Calculated properties

Ni_Rh at the Σ5 (310)[001] STGB of CsCl-type RhAl, area per solute atom of 0.84 nm² | DFT (r2SCAN) (remark: not checked against measurements) | minimum segregation energy over all sites, relative to a substitutional site in bulk RhAl (negative if bound): -0.62 eV